Calculated properties

Q: What does DFT-PBEsol give for Cu interfacial diffusion along the coincidence boundary between Rh(111) and 3C-SiC(111) terminated by Si (near-coincidence 4:3 cell, rotated through 30°, SiC layer under 0.7% and 0.7% in-plane strain) (remark: the same calculation in r2SCAN missed its lab check; an idealized interface)?
A: The E(substitutional Cu) − E(most stable Cu state there) is 0.00 eV and the substitutional copper–rhodium vacancy pair energy relative to the most stable copper state there is 1.71 eV.

Task: estimate the DFT (r2SCAN) result for Cu solute diffusion along the fcc-Ir Σ7 (321)/[-111] symmetric tilt GB (remark: this method missed its lab check).
Answer: E(substitutional Cu) − E(most stable Cu state there) 0.00 eV, substitutional copper–iridium vacancy pair energy relative to the most stable copper state there 1.32 eV and ΔE of the Cu interstitial or interstitialcy vs. the most stable Cu configuration there 0.96 eV